| Formula | Space group | System | Theory | Remark | ΔH relative to I-42d [meV/atom] |
|---|---|---|---|---|---|
| HgSiN2 | Pna2_1 | at 2.5 GPa | r2SCAN+rVV10 | doubtful: it includes the strain energy of another functional's geometry | 6.56 |